DFT results

Q: What does r²SCAN+rVV10 give for CaAg2Bi2 (space group P21/m)?
A: The enthalpy of formation is -0.27 eV atom⁻¹.

Task: estimate the r2SCAN result for Ta2NbW (space group P4/mmm, no. 123).
Answer: enthalpy of formation -0.04 eV atom⁻¹

Q: What does r²SCAN+U give for Ca2VWO6 (space group I4/m, no. 87)?
A: The enthalpy of formation is -2.81 eV atom⁻¹.

Q: What does r2SCAN give for TiCrMn (space group Amm2, no. 38)?
A: The enthalpy of formation is -0.01 eV atom⁻¹.

Task: estimate the r²SCAN+rVV10 result for Na3LiPu2Te6 (space group C2/m, no. 12).
Answer: enthalpy of formation -1.15 eV atom⁻¹

Task: estimate the r2SCAN result for Pr2NdPmN4 (space group P2/m, no. 10).
Answer: enthalpy of formation -1.56 eV atom⁻¹

Task: estimate the r²SCAN+U result for Ni3OF5 (space group P2/m, no. 10).
Answer: enthalpy of formation -1.99 eV atom⁻¹

Task: estimate the r2SCAN result for Ca3Rh4Ga2 (space group C2/m, no. 12).
Answer: enthalpy of formation -0.60 eV atom⁻¹

Task: estimate the r²SCAN+U result for K3Ni2O4 (space group P21/m, no. 11).
Answer: enthalpy of formation -1.33 eV atom⁻¹

Q: What does r2SCAN give for ordered W0.5Mo0.5 (space group P21/m, no. 11)?
A: The enthalpy of formation is 0.00 eV atom⁻¹.

Q: What does r2SCAN give for La2Cu3Ga2 (space group C2/m)?
A: The enthalpy of formation is -0.38 eV atom⁻¹.

Q: What does r2SCAN give for K3Nd2HoO6 (space group C2/m, no. 12)?
A: The enthalpy of formation is -2.90 eV atom⁻¹.

Task: estimate the r2SCAN result for La4CoCu3 (space group P4/mmm, no. 123).
Answer: enthalpy of formation -0.07 eV atom⁻¹

Q: What does r²SCAN+rVV10 give for Cs3Na2TiP3 (space group Cmce, no. 64)?
A: The enthalpy of formation is -0.73 eV atom⁻¹.

Q: What does r2SCAN give for YPd2Sn (space group P21/m, no. 11)?
A: The enthalpy of formation is -0.89 eV atom⁻¹.

Q: What does r2SCAN give for Ag5AuTe3 (space group C2/c, no. 15)?
A: The enthalpy of formation is -0.03 eV atom⁻¹.